Computed values

PBEsol on HSE06 geometries predicts that an O vacancy (charge 0; 3.2 Å into the amorphous Al2O3 from the interface at the N face (000-1) of Al0.25Ga0.75N; nearest its centre are Al at 1.7 Å, Al at 2.2 Å and Al at 2.3 Å) in a stack of Al₂O₃/Al₀.₂₅Ga₀.₇₅N(0001) (remark: atoms' shifts narrowly missed their lab check; one small model of the interface; the glass has partly ordered) has a defect-induced Al 2p core-level binding-energy shift without final-state effects, for an individual atom 1.7 Å from the defect centre of -0.34 eV, a defect-induced Al 2p core-level binding-energy shift without final-state effects, for an individual atom 2.2 Å from the defect centre of -0.02 eV, a defect-induced Al 2p core-level binding-energy shift without final-state effects, for an individual atom 2.3 Å from the defect centre of 0.03 eV, a defect-induced O 1s core-level binding-energy shift without final-state effects, for an individual atom 2.5 Å from the defect centre of 0.16 eV, a defect-induced O 1s core-level binding-energy shift without final-state effects, for an individual atom 2.7 Å from the defect centre of 0.02 eV and a defect-induced Al 2p core-level binding-energy shift without final-state effects, for an individual atom 2.7 Å from the defect centre of -0.03 eV.
PBEsol on HSE06 geometries predicts that an O vacancy with added F (charge -1; 1.1 Å into the amorphous Al2O3 from the interface; nearest its centre are F at 0.0 Å, Al at 1.7 Å and Al at 1.8 Å) in a stack of Al₂O₃ on SiO₂ (both amorphous) (remark: atoms' shifts narrowly missed their lab check; one small model of the interface; atoms move off their sites) has a defect-induced Al 2p core-level binding-energy shift without final-state effects, for an individual atom 1.7 Å from the defect centre of -0.25 eV, a defect-induced Al 2p core-level binding-energy shift without final-state effects, for an individual atom 1.8 Å from the defect centre of -0.58 eV, a defect-induced O 1s core-level binding-energy shift without final-state effects, for an individual atom 2.3 Å from the defect centre of -0.81 eV, a defect-induced O 1s XPS binding energy shift in the initial-state approximation for the one atom of the lower-valued of 2 types located 2.4 Å from the center of the defect of -0.87 eV, an initial-state contribution to the defect-induced O 1s binding-energy shift ΔE_B of an individual atom 2.4 Å from the defect center (algebraically higher of 2 distinct shifts at that distance) of -0.72 eV and a defect-induced Si 2p core-level binding-energy shift without final-state effects, for an individual atom 2.5 Å from the defect centre of -0.53 eV.
PBEsol on HSE06 geometries predicts that an O vacancy with added NH (charge 0; 1.2 Å into the amorphous InGaZnO4 from the interface; nearest its centre are H at 0.5 Å, N at 0.5 Å and Al at 2.0 Å) in a stack of amorphous Al2O3 on amorphous InGaZnO4 (remark: atoms' shifts narrowly missed their lab check; one small model of the interface) has a defect-induced Al 2p core-level binding-energy shift without final-state effects, for an individual atom 3.6 Å from the defect centre of 0.03 eV, a defect-induced Al 2p core-level binding-energy shift without final-state effects, for an individual atom 3.7 Å from the defect centre of -0.01 eV, a defect-induced In 3d core-level binding-energy shift without final-state effects, for an individual atom 3.7 Å from the defect centre of -0.01 eV and a defect-induced O 1s core-level binding-energy shift without final-state effects, for an individual atom 3.8 Å from the defect centre of -0.01 eV.
PBEsol on HSE06 geometries predicts that interstitial H (charge +1; 3.5 Å into the amorphous Al2O3 from the interface at the N face (000-1) of GaN; nearest its centre are H at 0.0 Å, O at 1.0 Å and O at 1.9 Å) in a stack of Al₂O₃/GaN(0001) (remark: atoms' shifts narrowly missed their lab check; one small model of the interface; the glass has partly ordered; includes a wider rearrangement of the stack) has a defect-induced Al 2p XPS binding energy shift in the initial-state approximation for the one atom of the lower-valued of 2 types located 2.6 Å from the center of the defect of 0.25 eV, an initial-state contribution to the defect-induced Al 2p binding-energy shift ΔE_B of an individual atom 2.6 Å from the defect center (algebraically higher of 2 distinct shifts at that distance) of 0.54 eV, a defect-induced O 1s core-level binding-energy shift without final-state effects, for an individual atom 2.8 Å from the defect centre of 0.45 eV, a defect-induced Al 2p core-level binding-energy shift without final-state effects, for an individual atom 3.0 Å from the defect centre of 0.29 eV, a defect-induced Al 2p core-level binding-energy shift without final-state effects, for an individual atom 3.1 Å from the defect centre of 0.51 eV and a defect-induced Al 2p XPS binding energy shift in the initial-state approximation for the one atom of the lower-valued of 2 types located 3.2 Å from the center of the defect of 0.46 eV.